Task: estimate the MACE-MPA-0+D3(BJ) (machine-learned potential) result for scandium aluminate (R3̄c, #167).
Answer: lowest q = 0 optical phonon frequency ν_opt (minus sign if imaginary) -219.3 1/cm

Task: estimate the PET-OMat-S (machine-learned potential) result for Al₆CuNiIr₂ (Amm2, #38).
Answer: lowest q = 0 optical phonon frequency ν_opt (minus sign if imaginary) -68.91 1/cm

Task: estimate the MACE-MPA-0 (machine-learned potential) result for NbCrCN (C2/m, #12).
Answer: lowest q = 0 optical phonon frequency ν_opt (minus sign if imaginary) -214.4 1/cm

Task: estimate the PBEsol result for Cu₃Ti (Pm3̄m, #221).
Answer: lowest q = 0 optical phonon frequency ν_opt (minus sign if imaginary) 138.4 1/cm

Task: estimate the SevenNet-0 (machine-learned potential) result for Co₄FeRu (Pmmm, #47).
Answer: lowest q = 0 optical phonon frequency ν_opt (minus sign if imaginary) 58.35 1/cm

Q: What does PET-OMat-S (machine-learned potential) give for MoHf₅C₄N₂ (C2/m, #12)?
A: The lowest q = 0 optical phonon frequency ν_opt (minus sign if imaginary) is 98.04 1/cm.

Task: estimate the AM05 result for AgSr₂LiP₂ (P6̄m2, #187).
Answer: lowest q = 0 optical phonon frequency ν_opt (minus sign if imaginary) 94.11 1/cm

Q: What does PET-OMat-S (machine-learned potential) give for Bi₄Cu₂Ag (R3̄m, #166)?
A: The lowest q = 0 optical phonon frequency ν_opt (minus sign if imaginary) is 39.05 1/cm.

Q: What does WC give for potassium tetrachloroplumbate(II) (C2/m, #12)?
A: The lowest q = 0 optical phonon frequency ν_opt (minus sign if imaginary) is 49.17 1/cm.

Q: What does MACE-MPA-0 (machine-learned potential) give for TaCa₃O₆ (C2/m, #12)?
A: The lowest q = 0 optical phonon frequency ν_opt (minus sign if imaginary) is -91.69 1/cm.

Q: What does HSE06 give for GaPt₉Sc₂ (P4/mmm, #123)?
A: The lowest q = 0 optical phonon frequency ν_opt (minus sign if imaginary) is 59.66 1/cm.

Q: What does PET-OMat-S (machine-learned potential) give for Ag₂CaGeS₃Se (P2₁, #4)?
A: The lowest q = 0 optical phonon frequency ν_opt (minus sign if imaginary) is 32.10 1/cm.

Q: What does PET-MAD-S 1.6 (machine-learned potential) give for HfAg₂BeS₄ (I4̄2m, #121)?
A: The lowest q = 0 optical phonon frequency ν_opt (minus sign if imaginary) is 41.79 1/cm.

Q: What does MACE-MPA-0 (machine-learned potential) give for BeMn2Se2Te (P3m1) (remark: not the ground state)?
A: The lowest q = 0 optical phonon frequency ν_opt (minus sign if imaginary) is 39.70 1/cm.

Q: What does MACE-MPA-0 (machine-learned potential) give for PdNiFe₈Mn₄ (C2, #5)?
A: The lowest q = 0 optical phonon frequency ν_opt (minus sign if imaginary) is 65.38 1/cm.

Task: estimate the PET-OMat-S (machine-learned potential) result for SrCaCu2Al6 (Amm2).
Answer: lowest q = 0 optical phonon frequency ν_opt (minus sign if imaginary) 96.77 1/cm

Task: estimate the LDA result for a sheet of SnS2 (-1.2% biaxial strain in its plane).
Answer: lowest q = 0 optical phonon frequency ν_opt (minus sign if imaginary) 198.6 1/cm

Q: What does PET-OMat-S (machine-learned potential) give for Cu₄RuNb (F4̄3m, #216)?
A: The lowest q = 0 optical phonon frequency ν_opt (minus sign if imaginary) is 106.9 1/cm.

Task: estimate the MACE-MPA-0 (machine-learned potential) result for NaLiTlPO4 (I-4).
Answer: lowest q = 0 optical phonon frequency ν_opt (minus sign if imaginary) 72.72 1/cm

Q: What does MACE-MPA-0 (machine-learned potential) give for In₂Li₄YCe (P4/mmm, #123)?
A: The lowest q = 0 optical phonon frequency ν_opt (minus sign if imaginary) is 65.99 1/cm.

Task: estimate the r2SCAN result for SrAuP (I-4m2).
Answer: lowest q = 0 optical phonon frequency ν_opt (minus sign if imaginary) 55.07 1/cm

Q: What does PBEsol give for UAl2 (Fd-3m) (+0.8% uniaxial strain along [001])?
A: The lowest q = 0 optical phonon frequency ν_opt (minus sign if imaginary) is 10.28 1/cm.

Q: What does BEEF-vdW give for TaB₁₂ (Fm3̄m, #225)?
A: The lowest q = 0 optical phonon frequency ν_opt (minus sign if imaginary) is 65.67 1/cm.

Task: estimate the MACE-MPA-0 (machine-learned potential) result for Mn14FeCo (P4/mmm).
Answer: lowest q = 0 optical phonon frequency ν_opt (minus sign if imaginary) -44.49 1/cm